*SiHCl2 → *SiCl2 + *H on the Co/Si-terminated CoSi(100) facet
functional: rev-vdW-DF2
breaking Si-H bond distance at the TS: 2.22 Å
modulus of the imaginary harmonic frequency of the transition structure on a rigid slab: 311 cm^-1
total net Bader charge of the adsorbed species in the TS geometry: -0.08 e
ΔE_ZPE‡ for the forward reaction: -0.05 eV

the reaction SiH2I2* → SiHI2* + H* on Si-terminated tetragonal WSi2(112)
functional: rev-vdW-DF2
breaking Si-H bond distance at the TS: 1.58 Å
modulus of the imaginary harmonic frequency of the transition structure on a rigid slab: 151 cm^-1
total net Bader charge of the adsorbed species in the TS geometry: -0.11 e
ΔE_ZPE‡ for the forward reaction: -0.06 eV

the reaction SiH2CH3* → SiHCH3* + H* on Si-terminated C49-TiSi2(021) (axes a < c < b)
functional: rev-vdW-DF2
breaking Si-H bond distance at the TS: 1.83 Å
modulus of the imaginary harmonic frequency of the transition structure on a rigid slab: 286 cm^-1
total net Bader charge of the adsorbed species in the TS geometry: -0.44 e
ΔE_ZPE‡ for the forward reaction: -0.09 eV

SiHCl2* → SiCl2* + H* on Cu(111)
functional: rev-vdW-DF2
breaking Si-H bond distance at the TS: 2.17 Å
modulus of the imaginary harmonic frequency of the transition structure on a rigid slab: 636 cm^-1
total net Bader charge of the adsorbed species in the TS geometry: -0.11 e
ΔE_ZPE‡ for the forward reaction: -0.08 eV